Within DFT-PBEsol, Cu-for-Ru substitution at the Σ7 [$\bar{1}$11] (321) symmetrical tilt GB of RuAl (CsCl prototype) (1.0 solute atoms per nm²) (remark: not checked against measurements) is found to have a segregation energy from the same sort of site in bulk RuAl (negative if bound) (most stable site) of -0.62 eV.